At the r²SCAN+rVV10 shifted to the HSE06 gap level, C2H4ONF [P-1] shows a lowest photon energy with direct absorption coefficient α_dir ≥ 1 μm⁻¹ of 6.57 eV, a calculated onset energy in excess of the band gap E_g of 0.14 eV, a lowest photon energy with direct absorption coefficient α_dir ≥ 10 μm⁻¹ of 6.98 eV, an α at 589 nm (direct transitions only) of 0.00 per μm and a limiting efficiency of a 0.5-micrometre-thick solar cell based on the direct absorption spectrum of 0.0 %.
According to r²SCAN+U shifted to the HSE06 gap, FrFeVF6 [Imma] has a calculated onset energy in excess of the band gap E_g of 0.01 eV, a lowest photon energy with direct absorption coefficient α_dir ≥ 10 μm⁻¹ of 6.38 eV, an α at 589 nm (direct transitions only) of 0.00 per μm and a limiting efficiency of a 0.5-micrometre-thick solar cell based on the direct absorption spectrum of 1.3 %.